Simulation summary

- rhombohedral TlMg(SO4)2 (R-3, No. 148): r2SCAN shifted to the HSE06 gap ordinary refractive index at 589 nm 0.48, index of refraction for c-polarized light (589 nm) 1.21
- orthorhombic Sr3Cu4Sb4 (Immm, No. 71), antimony-121 Mössbauer spectra: r²SCAN average isomer shift relative to InSb 1.10 mm/s
- tetragonal Pd2AuZn (I4/mmm, No. 139): r²SCAN nearest-neighbour bond length d(Pd–Au) 2.73 Å, nearest-neighbour bond length d(Pd–Zn) 2.73 Å
- monoclinic C8H12N12 (P2_1/c, No. 14): r2SCAN+rVV10 C44 6.4 GPa, C55 8.8 GPa, C66 11.0 GPa, C15 1.9 GPa, C25 -2.5 GPa, C35 1.0 GPa
- tetragonal KPb (I4_1/acd, No. 142): r²SCAN energy separation between the two highest valence bands 0.25 eV
- monoclinic AuS (C2/m, No. 12): r2SCAN+rVV10 C11 48.4 GPa, C12 43.0 GPa, C13 9.8 GPa, C22 143 GPa, C23 11.4 GPa, C33 66.7 GPa
- La3Ni8Au (R3m): r²SCAN Drude plasma energy ħΩ_p 1.83 eV, Fermi velocity v_F (rms) 1.94 ×10⁵ m/s, ρ·λ 29.9 ×10⁻¹⁶ Ω m², lowest plasma frequency ω_p 1.68 eV, maximum Drude plasma frequency 1.90 eV, ρ_0λ along the best axis 27.5 ×10⁻¹⁶ Ω m²
- CaNiGa3Ge (I4mm): r²SCAN ε_2^inter(3 eV) 17, ε_2^inter(5 eV) 6.9
- tetragonal Mg2RhIr5B2 (P4/mbm, No. 127): r²SCAN N(E_F) including spin-orbit coupling 0.57 per eV per atom, E_coh with spin-orbit coupling 5.65 eV atom⁻¹
- hexagonal Y6AlBi2 (P-62m, No. 189): r2SCAN+rVV10 K_0 60 GPa
- Er3Cu3Sb4 (I-43d): r2SCAN shifted to the HSE06 gap (remark: 4f levels left out) long-wavelength refractive index 4.59, electronic contribution to the dielectric constant 21.1, n(589 nm) 5.18, energy at which direct absorption first reaches 1 per micrometre 0.87 eV, calculated blueshift of the absorption onset from the bandgap 0.21 eV, energy at which direct absorption first reaches 10 per micrometre 1.44 eV
- Y5RuPd4 (P4/mmm): r²SCAN K_0 101 GPa